* bare amorphous InGaZnO₄ plus 3.4 HBr/nm², recoil ejection of Br from the surface, single trajectory, topmost Br bonded to 1 surface In atom and given 4.614 eV of kinetic energy along the outward normal, 1.16 nm² supercell, T = 0 K: r2SCAN molecular dynamics (remark: the fragment may still share charge with the slab where its flight was stopped; a learned potential made the glass) rise of the Br (at 16.3 fs) 0.53 Å, rise of the Br (at 32.8 fs) 1.03 Å, rise of the Br (at 50.8 fs) 1.51 Å, rise of the Br (at 73.3 fs) 2.03 Å, rise of the Br (at 97.3 fs) 2.52 Å, rise of the Br (at 124.3 fs) 3.00 Å